SCAN gives Ru4Al5Ge [Cmmm, no. 65] (remark: doubtful: it includes the strain energy of another functional's geometry) a formation energy referenced to the I4/mmm phases of Ru2Al3 and Ru2Ge3 of -17.67 meV atom⁻¹.